InGa3Se3S (Pm), two-dimensional (2D) nanosheet, 1L
functional: rev-vdW-DF2
electron affinity: 4.40 eV

AgAlSiTe4 (I-4), neutral Al vacancy, relative to the pure elements, supercell of 35 atoms
functional: HSE06
remark: doubtful: it includes the strain energy of another functional's geometry
formation energy: 3.15 eV

Y2SiSe(11-20) slab (R-3m), t_film = 6.1 Å
functional: r2SCAN+rVV10
density of states within about 0.2 eV of the Fermi level: 0.732 states/eV per atom

Ag3SiTe4 (I-42m), (100) surface, 9.2 Å film
functional: MACE-MPA-0 (machine-learned potential)
remark: doubtful: the cells may differ in a second way, such as a distortion that only some of them made, so their differences needn't come from the stated change
surface energy: 0.32 J/m²

Y6In2C(111) slab (Fm-3m), t_film = 22.4 Å
functional: HISS
work function: 3.73 eV

In2Ga3AsSb4 (Cm), neutral Sb-on-Ga antisite (site 2 of 3), 30-atom cell
functional: PBEsol
remark: doubtful
net spin moment of the cell: 0.444 μB
largest spin moment on one atom: 0.041 μB

RbKNaSb (P-3m1)
functional: MACE-MPA-0 (machine-learned potential)
elastic constant C44: 7.38 GPa
Poisson's ratio (Hill average): 0.226
longitudinal speed of sound in a polycrystal: 2.928 km/s
transverse speed of sound in a polycrystal: 1.742 km/s
elastic Debye temperature: 167.2 K

NbRh2Zn (I4/mmm), neutral Rh-on-Nb antisite, periodic cell with 32 atoms
functional: PBEsol
density of states within about 0.4 eV of the Fermi level: 0.454 states/eV per atom